DFT results

orthorhombic NaCu$_{3}$O$_{2}$ (Ibam, orthorhombic) by an independent-particle absorption spectrum (r2SCAN, shifted to HSE06's gap) → IPA optical dielectric constant 5.59, independent-particle birefringence Δn in the long-wavelength limit 0.156, n(0) (IPA) 2.36, polarization anisotropy of the absorption onset 0.40 eV, theoretical blueshift of the optical absorption onset from the electronic band gap 0.14 eV